V_O near the a-SiO₂/a-InGaZnO₄ interface, 1.3 Å into the amorphous InGaZnO4 from interface 1, total charge +1, reaction: H in the O vacancy → the vacancy + H on a nearby anion by r2SCAN (remark: one path at one site in one model; the products have a lower arrangement; only H's modes are counted; not checked against measurements) -> forward-barrier shift from zero-point motion with hydrogen -0.069 eV, forward-barrier shift from zero-point motion with deuterium -0.049 eV, ZPVE correction to the reverse reaction barrier with H -0.171 eV, ΔZPE‡_rev (D) -0.121 eV, ZPE correction to the reaction energy (H) 0.101 eV, reaction ZPE change, products minus reactants, with D 0.072 eV